Simulation summary

HSE06 gives the neutral Nb vacancy (V_Nb) in Mo1 Nb1 O4 (I4̄m2) (pure-element reservoirs, 30-atom supercell) (remark: doubtful: it includes the strain energy of another functional's geometry) a formation energy E_f of 3.51 eV. PBEsol predicts that Ti4IrRh (P4/mmm) has an enthalpy of formation of -0.68 eV atom⁻¹. r2SCAN+rVV10 predicts that Rb substituting for K in KPbF2Br (C2/c) (1 in 6) has a substitutional energy of 0.09 eV. r2SCAN predicts that a neutral Tl vacancy in Lu5Tl3 (P63/mcm) (32-atom cell, Tl-rich) has a formation energy E_f of 2.26 eV. MACE-MPA-0 (machine-learned potential) gives HfTi3C2N2 (R3m) a C44 of 200.1 GPa, an isotropic Poisson ratio (VRH) of 0.223, a longitudinal sound velocity v_l (polycrystalline) of 8.419 km s⁻¹, an aggregate shear-wave velocity V_S of 5.026 km s⁻¹ and a Debye temperature from elastic wave velocities of 756.2 K. sX-LDA gives a neutral Zn-on-In antisite (site 2 of 2) in InZnBr3 (P1) (30-atom cell) a calculated largest energy gap near the Fermi level of 1.615 eV, a calculated energy separation between the highest filled and lowest empty states of 1.007 eV, a total spin magnetic moment of the cell of 1 μ_B and a max. atomic spin moment m_s of 0.371 μ_B. r2SCAN predicts that the (110) facet of ordered Ta₀.₂Nb₀.₈Ru (P4/m) (film thickness 10.1 Å) has a mean nearest-neighbour distance of 2.592 Å, a slab thickness d between the centres of the outermost atoms of 8.662 Å and a minimum interatomic distance of 2.534 Å. r2SCAN predicts that Ni substituting for V in ZnV2O4 (I41/amd) (1 in 8) (remark: not the ground state) has a DOS near E_F (about ±0.4 eV) of 0.294 states/eV per atom, an electron spin polarization in an energy window around E_F of 99.91 %, a total spin magnetic moment of the cell of 15 μ_B and a max. atomic spin moment m_s of 1.668 μ_B. r2SCAN+D3(BJ)-ATM gives the (001) facet of Al2 O5 V1 (Cmcm) (film thickness 14.3 Å) (remark: doubtful: it includes the strain energy of another functional's geometry) a surface energy σ of 1.18 J/m2. PET-OMat-S (machine-learned potential) gives Ba-site La (La_Ba) in Ba1 Mg1 O7 Te2 (Ama2) (1 out of 4) a substitutional energy of -1.29 eV. PBEsol gives a film, in (001) orientation, of Au2 Ba3 Ge4 (≈9-Å-thick layer with the outermost Ba substituted by Sr, indices in the ordered crystal's lattice basis) a mean nearest-neighbour distance of 2.779 Å, a distance between the outermost atomic planes of 6.616 Å and a substituent–host NN distance in the slab of 3.278 Å. HSE06 predicts that ordered Na₀.₅Li₀.₅VSe₀.₂₅S₁.₇₅ (Cm) has an enthalpy of formation of -1.20 eV atom⁻¹. PBEsol predicts that the (112̄0) facet of Co1 Fe1 Sb2 Ti2 (R3m) (film thickness 8.2 Å) has a DOS near E_F (about ±0.2 eV) of 0.709 states/eV per atom, an electron spin polarization in an energy window around E_F of -26.24 % and a max. atomic spin moment m_s of 1.587 μ_B. PET-OMat-S (machine-learned potential) predicts that La3IrIn3Sn2 (P-62m) has a Hill shear modulus of 33.13 GPa, a VRH-averaged elastic modulus E of 83.77 GPa, a C11 of 89.89 GPa, a C12 of 39.97 GPa, a C13 of 41.42 GPa and a C33 of 110.8 GPa. PBEsol gives Sc-site Ni (Ni_Sc) (site 2 of 2) in discandium trisulfide (Sc₂S₃) (Fddd) (1 out of 16) a total spin magnetic moment of the cell of 1 μ_B and a max. atomic spin moment m_s of 0.632 μ_B. rVV10 predicts that Al1 Pd5 Pt2 (Pbam) has a DOS near E_F (about ±0.4 eV) of 1.050 states/eV per atom.